{"formula": "O vacancy with added S near the amorphous HfO2/amorphous In2O3 interface", "case": "0.0 Å into the amorphous HfO2 from interface 1", "xc": "HISS", "remark": "one site in one model; a metastable level in HSE06; includes a wider rearrangement of the stack; its depth differs with its charge; the same calculation in HSE06 missed its lab check", "(+3/+2) charge transition level above the VBM of amorphous In2O3 [eV]": 1.35}